Simulation summary

S1 Se1 Sn1 (R3m, rhombohedral) | HSE06+D3 | formation energy from the elements -0.46 eV atom⁻¹